Simulation summary

hexagonal MoS2(0001)/PbFCl-type LaSF(001) junction by r2SCAN+rVV10 with HSE06 band edges => valence band offset (MoS2 relative to LaSF) 1.10 eV, conduction band offset (MoS2 relative to LaSF) 0.196 eV
orthorhombic PdSi(101)/monoclinic Zn2V2O7(111) by r2SCAN+rVV10 => shortest nearest-neighbor distance across the interface 1.68 angstrom, interface dipole (ID) -0.556 eV
Fm-3m ScAs(100) on Cmcm BaCu4S3(010) by r2SCAN+rVV10 with HSE06 band edges (remark: this method failed a lab check: a barrier's change between two metals on one substrate) => Schottky barrier Φn 0.0800 eV, Schottky barrier Φp 0.786 eV
NiAl(110)–1L-MoSi2N4 interface by r2SCAN+rVV10 => unrelaxed work of adhesion 0.327 J m⁻², vertical separation dz at the interface 3.61 angstrom, contact work function 4.90 eV, vacuum level (VL) shift due to the added sheet -0.389 eV